{"compound": "tantalum monophosphide", "space_group": "I4₁md, No. 109", "system": "isolated 0.57 nm thick (001) slab, 4 atomic layers thick, inequivalent surfaces, Ta-terminated top covered by an ordered hydrogen overlayer at 9 atoms nm⁻², T = 300 K, current ∥ the more conductive in-plane ⟨100⟩ axis", "method": "PBEsol + non-self-consistent spin-orbit coupling on rescaled r2SCAN geometries", "remark": "not checked against measurements; the relaxation wasn't fully converged; functionals differ widely on its moments", "width-normalized ballistic conductance at ΔEF = -0.2 eV [G₀/nm]": 4.67, "width-normalized ballistic conductance at ΔEF = -0.1 eV [G₀/nm]": 4.94, "width-normalized ballistic conductance at ΔEF = +0.1 eV [G₀/nm]": 4.15, "width-normalized ballistic conductance at ΔEF = +0.2 eV [G₀/nm]": 3.10}
{"compound": "metallic silver", "space_group": "Fm3̄m, No. 225", "system": "shear plane (111), shear direction [1̄1̄2], remaining stresses zero", "method": "GGA-PBEsol", "remark": "past the first instability in r2SCAN", "τ_true(γ = 14%) [GPa]": 4.20, "τ_true(γ = 17.5%) [GPa]": 4.91, "τ_true(γ = 21%) [GPa]": 5.38, "τ_true(γ = 24.5%) [GPa]": 5.51, "τ_true(γ = 28%) [GPa]": 5.40, "τ_true(γ = 31.5%) [GPa]": 5.13}
{"compound": "gaseous IrCp(CO)(CNMe)", "system": "name: carbonyl(cyclopentadienyl)(methyl isocyanide)iridium", "method": "G0W0@ωB97X-D3(BJ)//ωB97X-D3(BJ)", "remark": "not checked against measurements", "binding energy of occupied level 7 counted down from the HOMO, degenerate levels counted once [eV]": 12.6, "binding energy of occupied level 8 counted down from the HOMO, degenerate levels counted once [eV]": 13.2, "binding energy of occupied level 9 counted down from the HOMO, degenerate levels counted once [eV]": 13.6, "binding energy of occupied level 10 counted down from the HOMO, degenerate levels counted once [eV]": 14.1, "binding energy of occupied level 11 counted down from the HOMO, degenerate levels counted once [eV]": 14.4, "binding energy of occupied level 12 counted down from the HOMO, degenerate levels counted once [eV]": 15.2}
{"compound": "elemental silicon", "system": "Zn–O complex (Zn(Si)–Oᵢ), total magnetic moment 1 μB for q = -1 and 0 μB for q = -2", "method": "DD-r2SCAN", "remark": "the pair isn't bound at some charges; one vibration describes it poorly; from an extrapolated curve; such barriers missed their lab check, and real ones can be far lower", "classical h⁺ capture barrier (CCD curve crossing, q_initial = -2) [eV]": 1.67}
{"compound": "monoclinic hafnium(IV) oxide", "space_group": "P2₁/c, No. 14", "system": "Si–Sn complex (SiHf–SnHf), charge -1, spin 1/2, about C1 symmetry, nucleus: Sn with 6 O at 2.05 to 2.44 Å, part of the defect and with the most spin", "method": "DD-PBE0 on HSE06 geometries", "remark": "this charge is never the stable one; the isotropic part lacks core polarization", "isotropic ¹¹⁹Sn hyperfine coupling constant A_iso [MHz]": -21977, "¹¹⁹Sn dipolar hyperfine coupling T (A∥ = a_iso + 2T) [MHz]": -118}
{"compound": "beta-trisilicon tetranitride", "system": "Os atom occupying a Si lattice site (OsSi), charge +1, spin 1/2, about Cs symmetry, nucleus: N with 2 Si at 1.74 to 1.76 Å and 1 Os at 1.84 Å, 1.84 Å from the atom with the most spin", "method": "HSE", "Np↑ − Np↓ in the atom's PAW sphere [electrons]": -0.001}
{"compound": "splitting of surface-bound SiHI₃ into surface-bound SiHI₂ and one iodine adatom on the silicon/titanium-terminated (131) face of C54 TiSi₂ (a-axis shortest, c-axis longest)", "method": "r2SCAN+rVV10//rev-vdW-DF2", "remark": "the same calculation in rev-vdW-DF2 missed its lab check; it probably has a faster way to split; further bonds break past the saddle", "transition-state energy relative to the adsorbed reactant [eV]": 0.06, "energy of the activated complex relative to the reactant in the gas phase [eV]": -2.77}
{"compound": "reaction H2* + Cl* → HCl* + H* on Al/Cu-terminated η2-CuAl(001) (axes b < c < a)", "method": "harmonic transition-state theory on RPBE//rev-vdW-DF2", "log10 of the forward rate constant in site⁻¹ s⁻¹ at 200 °C and unit coverages": -7.9, "log10 of the forward rate constant in site⁻¹ s⁻¹ at 300 °C and unit coverages": -4.6, "log10 of the forward rate constant in site⁻¹ s⁻¹ at 400 °C and unit coverages": -2.3, "common logarithm of the rate constant of the back reaction in s⁻¹ per site, at 300 °C and unit coverages": 9.5}